Simulation summary

[PET-OMat-S (machine-learned potential)] Ca2MgH6 [P-3m1, #164]: V/N = 10.5 Å3/atom
[PET-OMat-S (machine-learned potential)] Nd2MnReGe2 [P-4m2, #115], 1/1 SL: Debye temperature (elastic) = 244.8 K
[WC] HfZrB [P2/m, #10], 1/1 SL: calculated band gap E_g = 0.00 eV
[TM] MgAuB4 [P6/mmm, #191], 1/1 SL: V/N = 9.7 Å3/atom
[hybrid DFT (HSE06)] Ir3Si2 [P-3m1] (remark: doubtful: it includes the strain energy of another functional's geometry): formation energy from the elements = -0.82 eV per atom
[DFT (PBEsol)] CsLaS2 [R-3m]: V/N = 31.5 Å3/atom
[rigid-ion Morse (force field)] BaLiCuO2 [P-4m2, #115], 2/2 SL (remark: doubtful: it relaxed to a cell whose proportions differ from the given one's by over 8%): V/N = 16.2 Å3/atom
[MACE-MPA-0 (machine-learned potential)] ordered Mg0.5Zn1.5CoSn0.5Si0.5 [P3m1, #156], 1/1 SL: elastic modulus C44 = 50.73 GPa, ω_max(Γ) of the simulation cell = 296.6 cm^-1, ν_VRH = 0.303, longitudinal wave speed c_L in a polycrystal = 5.335 km/s, shear sound speed (polycrystalline) = 2.836 km/s, Debye temperature (elastic) = 381.7 K